First-principles data

Calculations on an O atom (bonded to 1 In and 2 Ga at 1.92 to 2.14 Å) in amorphous InGaZnO_x (In/Ga/Zn molar ratio 2/2/1) (no defects, quench #6) with r2SCAN (remark: such values missed their lab check; a learned potential made the glass) yield a quadrupole coupling C_Q of ¹⁷O of 5.68 MHz and a field-gradient asymmetry η of 0.47.

With LAK on r²SCAN geometries, we obtain for an O atom (bonded to 1 Ga and 2 Zn at 1.80 to 1.91 Å) in gallium zinc oxide (amorphous, 1 Ga per 5 Zn) (no defects, quench #1) (remark: such values missed their lab check; a learned potential made the glass; the sign means little, as η is near 1) a quadrupole coupling C_Q of ¹⁷O of -2.35 MHz.